A two-dimensional crystal of Mn2AsPS6 (+3% biaxial strain in its plane) was studied in DFT (r2SCAN) (remark: doubtful), where its electron affinity equals 5.73 eV.